formula, space group, experiment, theory, result
ZrVTe4, Pc, -, r2SCAN+rVV10, mass per unit volume 6.35 g/cm3; energy relative to competing phases 31 meV per atom; cohesive energy of the solid 4.26 eV atom⁻¹; D(EF) 0.09 per eV per atom
calcium tungsten oxide CaW₂O₆, Pmn2₁, -, r2SCAN+U, mass per unit volume 7.36 g/cm3; energy relative to competing phases 101 meV per atom
yttrium iron carbide Y₂Fe₂C, R3̄m, -, r²SCAN, mass per unit volume 5.68 g/cm3; energy relative to competing phases 330 meV per atom; cohesive energy of the solid 4.96 eV atom⁻¹; D(EF) 0.26 per eV per atom
CuBO₃, Pmma, -, r2SCAN+U+rVV10, mass per unit volume 4.54 g/cm3; energy relative to competing phases 179 meV per atom
VCo2Pt, I-4m2, -, r²SCAN, mass per unit volume 12.14 g/cm3; energy relative to competing phases 61 meV per atom; cohesive energy of the solid 5.23 eV atom⁻¹; D(EF) 0.57 per eV per atom
SiP₂N₄S, P2₁, -, r2SCAN+rVV10, mass per unit volume 2.85 g/cm3; energy relative to competing phases 142 meV per atom; cohesive energy of the solid 4.80 eV atom⁻¹
CsSbO3, R-3, -, r²SCAN, mass per unit volume 5.02 g/cm3; energy relative to competing phases -9 meV per atom; cohesive energy of the solid 4.06 eV atom⁻¹
CrHoTeO₆, P3̄1c, -, r2SCAN+U, mass per unit volume 6.70 g/cm3; energy relative to competing phases -10 meV per atom
lanthanum molybdenum nitride LaMo₃N₅, Cmcm, -, r²SCAN, mass per unit volume 8.01 g/cm3; energy relative to competing phases 239 meV per atom; cohesive energy of the solid 5.63 eV atom⁻¹; D(EF) 0.62 per eV per atom
hafnium vanadium oxide HfV₄O₆, Pnma, -, r2SCAN+U, mass per unit volume 6.57 g/cm3; energy relative to competing phases 36 meV per atom
Zr₂O₉N₂, C2/m, -, r2SCAN+rVV10, mass per unit volume 2.83 g/cm3; cohesive energy of the solid 5.43 eV atom⁻¹
lanthanum zinc nickel sulfide La₂ZnNiS₅, Pnma, -, r2SCAN+rVV10, mass per unit volume 4.79 g/cm3; energy relative to competing phases 75 meV per atom; cohesive energy of the solid 5.05 eV atom⁻¹
V₇CrSi₃BO₁₆, R3m, -, r²SCAN, mass per unit volume 4.78 g/cm3; energy relative to competing phases 69 meV per atom; cohesive energy of the solid 6.17 eV atom⁻¹
Ba2GeO3, P21/c, -, r²SCAN, mass per unit volume 5.70 g/cm3; energy relative to competing phases -2 meV per atom; cohesive energy of the solid 5.28 eV atom⁻¹
vanadium pentoxide, C2/m, "V2O5 (Pmmn): cohesive energy = 5.56 eV per atom; V2O5 (rhombic, Pmmn): density = 3.357 g/cm³ (291 K)", r2SCAN+rVV10, mass per unit volume 3.80 g/cm3; cohesive energy of the solid 5.80 eV atom⁻¹
SnGe₂Sb, P3̄m1, -, r2SCAN+rVV10, mass per unit volume 6.20 g/cm3; energy relative to competing phases 39 meV per atom; cohesive energy of the solid 3.56 eV atom⁻¹; D(EF) 0.22 per eV per atom